Simulation summary

crystal	symmetry	theory	remark	Pugh's ratio B/G	longitudinal speed of sound [km s⁻¹]	transverse speed of sound [km s⁻¹]	Debye sound velocity vD [km s⁻¹]	θD [K]	minimum lattice thermal conductivity [W/mK]
Hf2FeZn	P4/mmm, #123	DFT-r2SCAN	metallic, and in good metals electrons carry most of the heat	2.12	4.21	2.27	2.53	294	0.74
CoNbTe2	P21/c, #14	r²SCAN+rVV10	-	2.23	3.02	1.60	1.79	188	0.43
Ba3Sr4(BO3)3F5	P63mc, #186	DFT-r2SCAN	-	1.94	5.10	2.82	3.14	382	1.0
CrB6H16	P-1, #2	r²SCAN+rVV10	-	2.20	3.93	2.09	2.33	347	1.1